{"formula": "SnGe₃O₈", "sg": "#71", "xc": "rigid-ion Morse (force field)", "volume [Å³/atom]": 10.0}
{"formula": "BaSbBr", "sg": "#43", "xc": "PET-OMat-S+D3(BJ) (machine-learned potential)", "volume [Å³/atom]": 38.2}
{"formula": "SrCaMg₂O₈", "sg": "#2", "xc": "PBEsol", "volume [Å³/atom]": 11.5}
{"formula": "NiPdGeSi", "sg": "#6", "xc": "PBEsol", "volume [Å³/atom]": 13.9}